{"compound": "bare bixbyite In2O3(111)", "system": "surface In atom (bonded to 5 O, and to Cl of the adsorbate; 0.9 Å below the adsorbate-free surface's top heavy atom; one of 2 alike) beside reacted Cl2 (split into Cl (on O) and Cl (on In)), coverage 0.56 per nm²", "method": "r2SCAN ΔSCF on r2SCAN+rVV10 geometries", "remark": "its lab check passed, but had no case like this; other products may be lower", "binding energy offset of the indium 3d5/2 photoemission peak from the substrate's own peak [eV]": 0.23, "initial-state In 3d5/2 chemical shift referenced to the substrate signal [eV]": 0.14, "In 3d5/2 XPS shift due to final-state effects, measured from the substrate's own peak [eV]": 0.09}